Calculated properties

Cs2MnF5 (P4/mmm); HSE06; net magnetic moment μ 0.00 μ_B/atom
cubic PtAgO<sub>3</sub> (Fd-3m, no. 227); r2SCAN; net magnetic moment μ 0.20 μ_B/atom
tetragonal RuTa<sub>2</sub> (P4<sub>2</sub>/mnm, no. 136); PBEsol; net magnetic moment μ 0.00 μ_B/atom
cubic Sr<sub>2</sub>Ge (Fm-3m, no. 225); PBE; net magnetic moment μ 0.00 μ_B/atom
L21 TiRu<sub>2</sub>Si; r2SCAN; net magnetic moment μ 0.00 μ_B/atom
BaCoN (P63/mmc); r²SCAN+rVV10; net magnetic moment μ 0.00 μ_B/atom
monoclinic Pt<sub>3</sub>NaSbTe<sub>5</sub> (Cm, no. 8); r2SCAN; net magnetic moment μ 0.00 μ_B/atom
GdTe2O5Cl (Pmma); r²SCAN+rVV10; net magnetic moment μ 0.00 μ_B/atom
cubic Ga<sub>4</sub>Ni<sub>4</sub>Ca<sub>3</sub> (I-43m, no. 217); r²SCAN+rVV10; net magnetic moment μ 0.00 μ_B/atom
orthorhombic U<sub>2</sub>Si (Cmcm, no. 63); r2SCAN; net magnetic moment μ 0.04 μ_B/atom
orthorhombic PtNi<sub>5</sub>Ti<sub>2</sub> (Cmcm, no. 63); r2SCAN; net magnetic moment μ 0.00 μ_B/atom
hexagonal Zn<sub>3</sub>PtIr<sub>2</sub>La<sub>3</sub> (P-62m, no. 189); r2SCAN; net magnetic moment μ 0.00 μ_B/atom
hexagonal Pt<sub>4</sub>NiCe (P-6m2, no. 187); r2SCAN; net magnetic moment μ 0.00 μ_B/atom
tetragonal InNi<sub>2</sub>Ta<sub>2</sub> (P4/mbm, no. 127); r2SCAN; net magnetic moment μ 0.00 μ_B/atom
CsSiBO4 (Pnma); r²SCAN0; net magnetic moment μ 0.00 μ_B/atom
triclinic Hf<sub>5</sub>La<sub>2</sub>O<sub>13</sub> (P1, no. 1); r2SCAN; net magnetic moment μ 0.00 μ_B/atom